DFT results

Crystal & Space group & System & Theory & Remark & Result & observed \\
\hline
hafnium tantalum carbide (HfTa₂C₃) & P-3m1 & - & DFT (LDA) & doubtful: it includes the strain energy of another functional's geometry & formation energy -0.81 eV/atom & - \\
copper scandium aluminum oxide (Cu₂ScAlO₄) & P2/m & - & DFT-PBEsol & - & volume 11.3 Å³/atom & - \\
AlCu intermetallic & P4/mmm & -2.25% uniaxial strain along [110] & DFT-PBE & doubtful & energy relative to the unstrained cell 3.101 meV/atom; uniaxial stress, positive in tension -2.903 GPa & - \\
gold scandium gallium selenide (Au₂ScGaSe₄) & P-3m1 & - & SevenNet-0 (machine-learned potential) & - & bulk modulus 53 GPa & - \\
NbWS₂Se₂ & P-6m2 & +3% uniaxial strain along [0001], other dimensions held & GFN1-xTB (tight binding) & - & density of states within about 0.2 eV of the Fermi level 0.839 states/eV per atom; energy relative to the unstrained cell 3.776 meV/atom; uniaxial stress, positive in tension 2.030 GPa & - \\
alpha-GeTe & - & +0.75% biaxial strain in the (0001) plane & DFT (LDA) & - & energy relative to the unstrained cell 0.854 meV/atom; mean in-plane stress, positive in tension 0.810 GPa & - \\
Sb₂SSeTe & R3m & -1.5% biaxial strain in the (0001) plane & PBE+D3(BJ) & without LO-TO splitting & highest zone-center phonon 217 cm-1 & - \\
BaO & P4/nmm & - & DFT (LDA) & - & volume 18.7 Å³/atom & - \\
anatase (TiO₂) & - & at 3 GPa & DFT-PBEsol & - & lattice constant a 3.765 Å; lattice constant c 9.450 Å; density 3.960 g/cm³; mean distance to the nearest neighbour 1.922 Å; shortest distance from O to its first shell of neighbours 1.922 Å; longest distance from O to its first shell of neighbours 1.975 Å & TiO2 (anatase, I41/amd) at ambient pressure: a = 3.782, c = 9.502 Å, density = 3.9 g/cm³ (theoretical density) \\
Ni₂NBr & P3m1 & at 20 GPa & revPBE & - & density of states within about 0.2 eV of the Fermi level 0.986 states/eV per atom & - \\
KLiBr3 & R-3c & - & PET-OMat-S (machine-learned potential) & - & lowest optical phonon at the zone centre (negative if imaginary) 27.08 cm⁻¹ & - \\
scandium gallium nitride (Sc₅GaN₆) & C2/m & - & DFT-PBEsol & - & volume 10.9 Å³/atom & - \\